Computed values

## H-covered Si(001)-2×1 with unrebonded SB steps, reaction PH3(g) + H* → PH2* + H2(g) (exchange with a surface group; the two bonds swap partners) at a surface Si atom at a step's edge, 4.73 nm² cell
r²SCAN+rVV10 results
R(P-Si) in the transition-state geometry, new bond: 2.28 angstrom
TS distance between the two H atoms that become bonded: 1.33 angstrom
transition-state interatomic distance of the P–H bond broken in the reaction: 1.50 angstrom
transition-state interatomic distance of the Si–H bond broken in the reaction: 1.83 angstrom
lower bound on the imaginary frequency of the transition state: 1304 1/cm

## clean Si0.25Ge0.75(001)-(2×1), coherently strained to the Si lattice constant (−3.0%), reaction PH3(g) → PH2* + H* (dissociative adsorption) at the two atoms of one dimer (bare Si and bare Si), 2.36 nm² cell
r²SCAN+rVV10 results
remark: one random arrangement of the alloy
R(P-Si) in the transition-state geometry, new bond: 2.28 angstrom
R(H-Si) in the transition-state geometry, new bond: 2.03 angstrom
transition-state interatomic distance of the P–H bond broken in the reaction: 1.59 angstrom
lower bound on the imaginary frequency of the transition state: 913 1/cm

## H-terminated Si0.5Ge0.5(001)-(2×1) at the in-plane lattice parameter of Si (−2.0% strain), reaction PH3(g) + H* → PH2* + H2(g) (exchange with a surface group; the two bonds swap partners) at a surface Si atom, 2.36 nm² cell
r²SCAN+rVV10 results
remark: one random arrangement of the alloy
R(P-Si) in the transition-state geometry, new bond: 2.35 angstrom
TS distance between the two H atoms that become bonded: 1.25 angstrom
transition-state interatomic distance of the P–H bond broken in the reaction: 1.54 angstrom
transition-state interatomic distance of the Si–H bond broken in the reaction: 1.79 angstrom
lower bound on the imaginary frequency of the transition state: 1382 1/cm

## stepped 4H-SiC(000-1) surface with bilayer steps, H-terminated except at the reaction site, reaction PH3(g) → PH2* + H* (dissociative adsorption) at two neighbouring atoms of a step's edge (bare Si and bare Si), 2.62 nm² cell
r²SCAN+rVV10 results
R(P-Si) in the transition-state geometry, new bond: 2.34 angstrom
R(H-Si) in the transition-state geometry, new bond: 2.72 angstrom
transition-state interatomic distance of the P–H bond broken in the reaction: 1.42 angstrom
lower bound on the imaginary frequency of the transition state: 411 1/cm